Simulation summary

Crystal  Space group  System  Functional  Remark  Orientationally averaged effective hole mass (harmonic average) [m_e]
ordered Sn0.5Si0.5C  P6_3mc, No. 186  -  DFT (PBEsol)  -  0.471
CsCl-type cesium bromide  Pm-3m, No. 221  -  DFT (PBEsol)  doubtful  1.028
GaAlSbAs  Pm, No. 6  superlattice with a 1 + 1 repeat  LAK  -  0.145
SnPbS2  P2_1/m, No. 11  superlattice with a 4 + 4 repeat  DFT-LDA  -  0.304